Computed values

formula  space group  theory  remark  result
dicopper sulfate  #70  r2SCAN + SOC  -  intrinsic carrier concentration ni at T = 900 K 2.1e+16 cm^-3
sulvanite copper niobium sulfide  -  r2SCAN + SOC  -  intrinsic carrier concentration ni at T = 900 K 5.2e+15 cm^-3
BaZnAsF  #129  r2SCAN + SOC  The undoped crystal's own electrons and holes change the coefficient by 10 μV/K or more up to 10¹⁸ per cm³ at 600 K and up to 10¹⁹ at 900 K, and the second set's often at heavier doping and lower temperature too. Those values, of which some even have their sign reversed, hang on the gap, and on giving electrons and holes the same relaxation time. r2SCAN usually makes a gap too narrow. HSE06 gives these bands a gap of 0.91 eV  intrinsic carrier concentration ni at T = 300 K 1e+15 cm^-3; intrinsic carrier concentration ni at T = 600 K 3.5e+17 cm^-3; intrinsic carrier concentration ni at T = 900 K 3.2e+18 cm^-3
β-disilver telluride  #14  r2SCAN + SOC  The undoped crystal's own electrons and holes change the coefficient by 10 μV/K or more up to 10²⁰ per cm³ at 300 K, up to 10²⁰ at 600 K and up to 10²⁰ at 900 K, and the second set's often at heavier doping and lower temperature too. Those values hang on the overlap, and on giving electrons and holes the same relaxation time. r2SCAN can close a real gap. HSE06 gives these bands a gap of 0.03 eV  intrinsic carrier concentration ni at T = 300 K 1.1e+19 cm^-3; intrinsic carrier concentration ni at T = 600 K 2.5e+19 cm^-3; intrinsic carrier concentration ni at T = 900 K 4.4e+19 cm^-3
Mo₂Se₃S  #156  HSE06 + SOC  -  intrinsic carrier concentration ni at T = 600 K 8.9e+14 cm^-3; intrinsic carrier concentration ni at T = 900 K 8.5e+16 cm^-3
LaCuSe₂  #14  HSE06 + SOC  -  intrinsic carrier concentration ni at T = 900 K 1.5e+15 cm^-3
K₂NiAs₂  #63  HSE06 + SOC  -  intrinsic carrier concentration ni at T = 900 K 6e+16 cm^-3
La4O4Se2S  Amm2  r2SCAN + SOC  -  intrinsic carrier concentration ni at T = 900 K 1.1e+15 cm^-3